Simulation summary

## Fe4Ir3Ni (space group #139)
DFT-PBEsol results
remark: not the ground state
a-axis lattice constant: 3.679 Å
lattice parameter c: 14.35 Å
D_calc: 14.69 g/cm³
average nearest-neighbour interatomic distance: 2.557 Å

## LaAg3Sb2 (space group P-3m1)
DFT-HSE06 results
remark: doubtful: it includes the strain energy of another functional's geometry
heat of formation: -0.54 eV per atom